Relaxed structures from a DFT study of the aqueous cleavage of the Sn-O bond of SnF3-OSn(OH)3 (a cluster model of SnO2) by HF; 3 further explicit waters

They can include metastable forms and fragments. Learned potentials proposed many of the starting structures.

The reactants' complex (4 F, 10 H, 7 O and 2 Sn atoms, singlet), relaxed in B3LYP-D4 in a continuum of water:
23
pbc="F F F"
O -0.632 1.235 1.1
Sn -1.269 0.126 -0.454
O -1.833 0.907 -2.189
O -3.116 -0.138 0.399
O 0.733 0.44 -1.192
Sn 2.619 0.03 -0.426
F 3.232 -0.794 -2.119
F 4.277 -0.446 0.538
F 3.275 1.829 -0.922
F -4.181 1.659 1.652
O 1.802 -1.846 0.228
O 1.872 0.834 1.417
O -0.689 -1.8 -0.337
H -1.244 1.215 1.855
H -2.798 1.026 -2.21
H -3.754 -0.572 -0.191
H 0.759 0.956 -2.016
H 0.799 -1.953 0.021
H 2.264 -2.637 -0.1
H 2.069 0.31 2.213
H 0.861 1.026 1.414
H -1.301 -2.331 0.199
H -3.744 0.925 1.122

The products' complex (4 F, 10 H, 7 O and 2 Sn atoms, singlet), relaxed in B3LYP-D4 in a continuum of water:
23
pbc="F F F"
O -1.421 0.851 1.339
Sn -0.342 2.002 -0.21
O -1.648 3.396 0.346
O 1.23 1.339 0.862
O -0.977 0.548 -1.455
Sn 0.573 -2.662 0.602
F 1.62 -3.678 -0.737
F -0.41 -1.463 1.88
F 1.703 -3.295 2.097
F -0.765 -4.103 0.831
O -0.623 -1.908 -0.986
O 0.808 3.062 -1.484
O 1.9 -1.039 0.268
H -1.056 -0.056 1.537
H -1.486 4.217 -0.148
H 2.015 1.893 0.712
H -0.706 0.722 -2.372
H 1.621 -0.072 0.521
H -0.744 -0.886 -1.14
H 0.283 3.71 -1.981
H -2.377 0.748 1.198
H 2.302 -1.005 -0.617
H -1.501 -2.321 -1.063

An intermediate (4 F, 10 H, 7 O and 2 Sn atoms, singlet), relaxed in B3LYP-D4 in a continuum of water:
23
pbc="F F F"
O -1.611 -0.737 0.313
Sn -0.108 -0.947 -1.049
O 1.239 -1.813 0.457
O -0.799 -2.743 -1.623
O 0.567 0.93 -0.261
Sn 0.793 1.785 1.638
F -0.188 3.401 1.027
F 1.647 0.046 2.215
F 0.921 2.472 3.492
F 2.557 2.54 1.132
O -1.044 0.837 2.177
O 1.306 -0.841 -2.465
O -1.419 0.27 -2.376
H -1.978 -1.595 0.581
H 0.914 -2.637 0.859
H -1.362 0.159 1.444
H -2.375 0.169 -2.224
H 0.835 1.544 -0.966
H -1.274 0.151 -3.332
H -1.779 1.447 2.364
H 1.944 -0.13 -2.292
H -0.236 -3.124 -2.316
H 1.45 -1.185 1.205

An intermediate (4 F, 10 H, 7 O and 2 Sn atoms, singlet), relaxed in B3LYP-D4 in a continuum of water:
23
pbc="F F F"
O 1.836 -0.853 0.114
Sn 0.467 0.139 -1.034
O 0.14 -1.656 -2.293
O 1.668 0.871 -2.447
O -1.101 -0.44 0.001
Sn -1.435 -0.524 1.967
F -3.289 0.206 1.836
F -0.681 1.367 2.243
F -2.08 -2.414 1.852
F -1.581 -0.626 3.954
O 0.59 -1.295 2.304
O 0.573 2.022 0.101
O -1.064 1.15 -2.318
H 2.706 -0.422 0.139
H 0.238 -1.537 -3.254
H 1.038 -0.942 3.091
H -0.798 1.998 -2.716
H 0.134 1.905 0.996
H -1.912 1.309 -1.867
H 1.204 -1.134 1.498
H 1.47 2.366 0.256
H 2.589 0.62 -2.27
H -0.712 -2.108 -2.151
